beta-Si$_3$N$_4$, Nb at the Si position, charge -1, spin 1, about Cs symmetry | DD-PBE0 on HSE06 geometries | N↑ − N↓ summed over all N atoms 0.43 electrons | N↑ − N↓ summed over all Nb atoms 1.38 electrons | N↑ − N↓ summed over all Si atoms 0.19 electrons